First-principles data

[r²SCAN+rVV10] hydroxylated α-cristobalite SiO2(101) (single silanols, 4.9 OH/nm²), band of the antisymmetric C-H stretch of CH3 bonded to N (the lower in wavenumber of 2 such; 5 modes per cell) at the reacting site before the step O-Hf(C5H5)(NMe2)2* → O-HfH(C5H5)(NMe2)* + MeN=CH2 (earlier: HfCp(NMe2)3 binds at O-H and loses NMe2 as HNMe2), cell covering 1.6 square nanometres (remark: such values missed their lab check in r2SCAN+rVV10): harmonic wavenumber (intensity-weighted mean) = 3005 cm-1, anharmonic wavenumber (Morse estimate) = 2873 cm-1, harmonic wavenumber with D in place of H = 2225 cm-1
[r²SCAN+rVV10] otherwise H-covered Si(110), band of the Si-H stretch of SiH bonded to Ge and two Si (one mode per cell) at the reacting site before the step GeH3* → GeH* + H2(g) (at two bonded surface atoms (Ge-GeH3 and Ge-H)), 1.3 nm² cell: harmonic wavenumber = 2149 cm-1, anharmonic wavenumber (Morse estimate) = 2070 cm-1, harmonic wavenumber with D in place of H = 1546 cm-1